DFT results

Compound, Theory, Remark, Result
Hf3Te2(001) contact to La2O2S(0001), r²SCAN+rVV10 with HSE06 band edges, this method failed a lab check: a barrier's change between two metals on one substrate, electron Schottky barrier 2.65 eV; hole Schottky barrier 1.43 eV
CrSBr(001)/GaAs(110) heterojunction, r²SCAN+rVV10 with HSE06 band edges, -, valence band offset of CrSBr with respect to GaAs -1.44 eV; conduction band offset of CrSBr with respect to GaAs -1.02 eV
film of Ag(111) on Mg-ended KMgF3(001) (cubic perovskite structure), r²SCAN+rVV10 with HSE06 band edges, -, electron Schottky barrier 4.78 eV
1L-PdSe2/1L-SnS, r²SCAN+rVV10 with HSE06 band edges, -, conduction band offset of PdSe2 with respect to SnS -0.560 eV
Si0.84375Ge0.15625/Si0.25Ge0.75 on Si0.25Ge0.75(001), HSE06 + spin-orbit coupling, -, conduction band offset of Si0.25Ge0.75 with respect to Si0.84375Ge0.15625 0.568 eV; valence band offset of Si0.84375Ge0.15625 with respect to Si0.25Ge0.75 -0.321 eV; computed Eg(Si0.84375Ge0.15625) 0.678 eV; computed Eg(Si0.25Ge0.75) 0.925 eV
ZnSe(110)/Sb2Se3(100) heterojunction, r²SCAN+rVV10 with HSE06 band edges, -, valence band offset of ZnSe with respect to Sb2Se3 0.125 eV; conduction band offset of ZnSe with respect to Sb2Se3 1.13 eV
P63/mmc Hf(0001) on P4/nmm NdSF(001), r²SCAN+rVV10 with HSE06 band edges, this method failed a lab check: a barrier's change between two metals on one substrate; 4f levels left out, electron Schottky barrier -0.356 eV; hole Schottky barrier 2.41 eV
Er/InGaP2(001), r2SCAN, -, interfacial energy σ -3.28 J m⁻²
Sb2Te3(0001)/GeS(100) heterojunction, r²SCAN+rVV10 with HSE06 band edges, -, valence band offset of Sb2Te3 with respect to GeS 0.329 eV; conduction band offset of Sb2Te3 with respect to GeS -1.15 eV
"junction between β-Al0.75Ga1.25O3 and β-Al1.25In0.5Ga0.25O3, strained to β-Al1.25In0.5Ga0.25O3 (001)", a dielectric-dependent hybrid + spin-orbit coupling, -, conduction band offset of β-Al1.25In0.5Ga0.25O3 with respect to β-Al0.75Ga1.25O3 -0.115 eV; computed Eg(β-Al0.75Ga1.25O3) 5.61 eV; computed Eg(β-Al1.25In0.5Ga0.25O3) 5.58 eV
NbSi2(10-11) contact to SrZnF4(112), r²SCAN+rVV10 with HSE06 band edges, this method failed a lab check: a barrier's change between two metals on one substrate, electron Schottky barrier 1.87 eV; hole Schottky barrier 5.78 eV
ferroelectric orthorhombic ZrO2(100) grown on ScAlN2(010) [wurtzite (10-10)], r²SCAN+rVV10, -, W_sep 1.99 J m⁻²; shortest nearest-neighbour distance across the interface 2.06 Å; dipole-induced potential shift at the interface 1.83 eV